1. hydroxylated α-Al₂O₃(0001) slab bearing 15.3 bridging OH per square nanometer of surface, band of the rock of CH3 bonded to C (the higher in wavenumber of 2 such; 3 modes per cell) at the reacting site after the step O-H* + Hf(MeCp)2Me(OMe) → O-Hf(MeCp)2(OMe)* + CH4, 1.4 nm² supercell: r2SCAN+rVV10 (remark: such values missed their lab check in r2SCAN+rVV10; the product may have lower forms) harmonic freq. (intensity-weighted avg.) 1036 cm⁻¹, harmonic wavenumber after deuteration (H → D) 823 cm⁻¹
2. bare Ru(0001), band of the in-plane vibration of H bonded to three Ru (the lower in wavenumber of 2 such; one mode per cell) at the reacting site after the step NH3 → NH2* + H* (NH3 dissociates at a bond to H), 1.0 nm² cell: rev-vdW-DF2 (remark: such values missed their lab check in r2SCAN+rVV10; the product may have lower forms) ν̃_harm 769 cm⁻¹
3. hydroxylated (-111) face of monoclinic-phase HfO₂ with singly coordinated OH at 2.3 nm⁻² and bridging OH at 2.3 nm⁻², band of the rock of CH3 bonded to O (6 modes per cell) at the reacting site after the step O-H* + Hf(OMe)4 → O-Hf(OMe)3* + MeOH, 1.3 nm² supercell: r2SCAN+rVV10 (remark: such values missed their lab check in r2SCAN+rVV10; the product may have lower forms) harmonic freq. (intensity-weighted avg.) 1197 cm⁻¹, harmonic wavenumber after deuteration (H → D) 931 cm⁻¹
4. Ge(100)-(2×1), with one H on each dimer atom, band of the Ge-H stretch of GeH bonded to three Ge (one mode per cell) at the reacting site before the step Ge-H* + HfCl4 → Ge-Cl* + HfHCl3, 1.3 nm² cell: r2SCAN+rVV10 ν̃_harm 2057 cm⁻¹, anharmonic frequency (Morse estimate) 1976 cm⁻¹, harmonic wavenumber after deuteration (H → D) 1464 cm⁻¹
5. β-Si3N4(0001) with 6.0 NH2 and 6.0 NH per nm², gain peak (mostly the bend of NH bonded to two Si) in the infrared difference spectrum (after less before, reacting groups only, field normal to the surface, 20 cm-1 line width) of the step N-H* + MoF6 → N-MoF5* + HF, 1.5 nm² cell: r2SCAN+rVV10 (remark: such values missed their lab check in r2SCAN+rVV10; the product may have lower forms) ν̃_harm 1193 cm⁻¹
6. InP(100)-(2×2), ending in P dimers with one H each, band of the P-H stretch of PH bonded to two In and P (4 modes per cell), 1.4 nm² supercell: rev-vdW-DF2 harmonic freq. (intensity-weighted avg.) 2300 cm⁻¹
7. anatase TiO2 (I41/amd), vacancy of Ti next to interstitial H, charge -3, C1 symmetry, local vibrational mode: the 2nd highest of 2, a bend or wag of H across its bond to O: HSE06 at r2SCAN's lattice ν_harm 1013 cm⁻¹
8. amorphous SiO2 with 4.1 OH per nm², band of the rock of CH3 bonded to N (mixed with the antisymmetric deformation of CH3 bonded to N; the highest in wavenumber of 4 such; one mode per cell) at the reacting site after the step O-H* + O-Hf(C5H5)(NMe2)2* → (O)2Hf(C5H5)(NMe2)* + HNMe2 (earlier: HfCp(NMe2)3 binds at O-H and loses NMe2 as HNMe2), 1.5 nm² cell: DFT (PBEsol) (remark: such values missed their lab check in r2SCAN+rVV10; one small patch, and a learned potential made the glass; the product may have lower forms) ν̃_harm 1212 cm⁻¹
9. diamond cubic silicon (Fd-3m), F–Pt complex (Fᵢ–Pt_Si), charge +1, Cs but nearly C3v symmetry, local vibrational mode: the only one found about its light atoms, mainly a stretch of Si-F: RPBE at r2SCAN's lattice (remark: further local modes may be missing) harmonic wavenumber for a supercell of 64 lattice sites with single-k-point sampling 766 cm⁻¹
10. wurtzite gallium nitride, vacancy–B complex (V_Ga–B_Ga), charge -3, C1 symmetry, local vibrational mode: the 3rd highest of 6 found about its light atoms, in a phonon gap: RPBE at r2SCAN's lattice (remark: its lab check passed, but had no case like this; the defect has a further local mode, which wasn't calculated; further local modes may be missing) ν_harm 527 cm⁻¹
11. clean AlN(10-10), band of the twist of NH2 bonded to Al and N (mixed with the rock of NH2 bonded to Al and N; one mode per cell) at the reacting site after the step N2H4(g) → N2H3* + H* (at two bonded surface atoms (bare Al and bare N)), 1.2 nm² supercell: r2SCAN+rVV10 (remark: the product may have lower forms) ν̃_harm 1264 cm⁻¹
12. gaseous NbO2F⁻, doublet, anion of: fluorodioxoniobium: ωB97X-D3(BJ) mode 1 harmonic frequency (6 modes sorted low to high) 144 cm⁻¹, mode 2 harmonic frequency (6 modes sorted low to high) 206 cm⁻¹, mode 3 harmonic frequency (6 modes sorted low to high) 303 cm⁻¹, mode 4 harmonic frequency (6 modes sorted low to high) 577 cm⁻¹, mode 5 harmonic frequency (6 modes sorted low to high) 911 cm⁻¹, mode 6 harmonic frequency (6 modes sorted low to high) 963 cm⁻¹